First-principles data

compound & space group & functional & volume per atom [Å³ per atom] \\
\hline
C7H8S & #14 & r2SCAN+rVV10 & 9.5 \\
CaSr2Te3 & #164 & r2SCAN+rVV10 & 35.3 \\
Ca3La2Au4 & P21/c & r²SCAN & 26.9 \\
AlInBa3Ge2 & #44 & r²SCAN & 33.3 \\